Calculated properties

formula	space group	functional	energy of formation [eV/atom]
rhombohedral KBrF6	#166	r2SCAN+rVV10	-1.61
orthorhombic ZrPd3Si3	#63	r²SCAN	-0.73